Simulation summary

DFT-r2SCAN run on rhombohedral Zn3In2O6 (R3m), +3% biaxial strain in the (0001) plane, other dimensions held finished: energy relative to the unstrained cell = 25.29 meV/atom, mean in-plane stress, positive in tension = 9.835 GPa
vdW-DF-cx run on SrZn2F6 (C2/m), -2.4% biaxial strain in the (001) plane finished: energy relative to the unstrained cell = 5.085 meV/atom, mean in-plane stress, positive in tension = -2.336 GPa
DFT-r2SCAN run on orthorhombic ordered In0.5Ga0.5P0.5As0.5 (Pmm2), -3.6% uniaxial strain along [001], other dimensions held finished: energy relative to the unstrained cell = 11.17 meV/atom, uniaxial stress, positive in tension = -4.051 GPa
DFT-PBEsol run on tetragonal Cs2SrF4 (I4/mmm), -1% biaxial strain in the (001) plane finished: energy relative to the unstrained cell = 1.079 meV/atom, mean in-plane stress, positive in tension = -0.756 GPa
DFT (LDA) run on β-gallium(II) sulfide (P63/mmc), -1.5% uniaxial strain along [0001] finished: energy relative to the unstrained cell = 0.672 meV/atom, uniaxial stress, positive in tension = -0.496 GPa
vdW-DF-C09 run on orthorhombic ordered KNa0.5Li0.5S0.5Se0.5 (Pmm2), -1% biaxial strain in the (100) plane finished: energy relative to the unstrained cell = 0.886 meV/atom, mean in-plane stress, positive in tension = -0.578 GPa
r²SCAN+D3(BJ) run on GaAl5P5As (Cm), -2% biaxial strain in the (001) plane finished: energy relative to the unstrained cell = 10.02 meV/atom, mean in-plane stress, positive in tension = -3.950 GPa
DFT-PBEsol run on trigonal ordered Sn1.5Si1.5Pb (P3m1), -0.5% biaxial strain in the (10-10) plane finished: energy relative to the unstrained cell = 0.498 meV/atom, mean in-plane stress, positive in tension = -0.530 GPa
PET-MAD-S 1.6+D3(BJ) (machine-learned potential) run on tetragonal ordered Hf0.75Zr0.25O2 (P-4m2), -1.5% biaxial strain in the (100) plane finished: energy relative to the unstrained cell = 5.038 meV/atom, mean in-plane stress, positive in tension = -5.070 GPa
SevenNet-0 (machine-learned potential) run on monoclinic InGaAlN3 (Cm), -0.8% biaxial strain in the (010) plane finished: energy relative to the unstrained cell = 1.780 meV/atom, mean in-plane stress, positive in tension = -2.854 GPa
DFT-r2SCAN run on orthorhombic RbKAlF5 (Pmmm), +4.5% shear strain between [010] and [100] finished: energy relative to the unstrained cell = 1.646 meV/atom, shear stress = 0.694 GPa
DFT-r2SCAN run on rhombohedral NaLuPo2 (R-3m), +1.6% uniaxial strain along [11-20] finished: energy relative to the unstrained cell = 1.411 meV/atom, uniaxial stress, positive in tension = 0.851 GPa
PET-OMat-S (machine-learned potential) run on A15 trichromium silicide, -1.2% biaxial strain in the (110) plane finished: energy relative to the unstrained cell = 5.091 meV/atom, mean in-plane stress, positive in tension = -6.068 GPa
DFT-PBEsol run on monoclinic ordered InTa0.5Nb0.5O4 (P2), +1.5% biaxial strain in the (010) plane, other dimensions held finished: energy relative to the unstrained cell = 6.853 meV/atom, mean in-plane stress, positive in tension = 5.891 GPa
DFT (LDA) run on tetragonal GeSi2 (I-4m2), -2% biaxial strain in the (001) plane finished: energy relative to the unstrained cell = 8.639 meV/atom, mean in-plane stress, positive in tension = -3.444 GPa
DFT-r2SCAN run on rhombohedral ordered Hg0.8Cd0.2Se0.2Te0.8 (R3m), +1.2% shear strain between [11-20] and [0001] finished: energy relative to the unstrained cell = 0.173 meV/atom, shear stress = 0.136 GPa
MACE-MPA-0 (machine-learned potential) run on Zr3NiO (Cmcm), +2% biaxial strain in the (001) plane finished: energy relative to the unstrained cell = 7.507 meV/atom, mean in-plane stress, positive in tension = 3.599 GPa
MS1 run on tetragonal MgZn2O3 (I-4m2), +2% biaxial strain in the (001) plane finished: energy relative to the unstrained cell = 2.772 meV/atom, mean in-plane stress, positive in tension = 1.834 GPa
DFT (LDA) run on tetragonal ordered In0.5Ga0.5Sb (P-4m2), +5.4% shear strain between [110] and [001] finished: energy relative to the unstrained cell = 8.876 meV/atom, shear stress = 1.722 GPa
r²SCAN+D3(BJ) run on monoclinic InGa2Te2Se (Cm), +3% biaxial strain in the (001) plane, other dimensions held finished: energy relative to the unstrained cell = 9.451 meV/atom, mean in-plane stress, positive in tension = 1.503 GPa
DFT-PBEsol run on trigonal MgSc2GeO6 (P-3m1), -1.6% biaxial strain in the (0001) plane finished: energy relative to the unstrained cell = 3.416 meV/atom, mean in-plane stress, positive in tension = -2.932 GPa
PET-OMat-S (machine-learned potential) run on cubic Hf3ZrCN3 (Pm-3m), +1.6% biaxial strain in the (110) plane, other dimensions held finished: energy relative to the unstrained cell = 10.77 meV/atom, mean in-plane stress, positive in tension = 8.649 GPa
MACE-MPA-0 (machine-learned potential) run on tetragonal TiNb5W2Al4 (I4mm), +2.4% shear strain between [110] and [001] (remark: doubtful: the cells may differ in a second way, such as a distortion that only some of them made, so their differences needn't come from the stated change) finished: energy relative to the unstrained cell = -8.761 meV/atom
DFT-r2SCAN run on Ba4PoTe3 (Pm-3m), +2.4% biaxial strain in the (001) plane, other dimensions held finished: energy relative to the unstrained cell = 11.78 meV/atom, mean in-plane stress, positive in tension = 1.635 GPa